CH3F adsorbed on Si-terminated ZrSi2(021) (axes c < a < b) / optB88-vdW//rev-vdW-DF2 (remark: the same calculation in rev-vdW-DF2 missed its lab check on binding energies) / Gibbs free energy change on adsorption (harmonic) at 200 °C and 10 Pa: 0.72 eV / Gibbs free energy change on adsorption (harmonic) at 300 °C and 10 Pa: 0.92 eV / Gibbs free energy change on adsorption (harmonic) at 400 °C and 10 Pa: 1.13 eV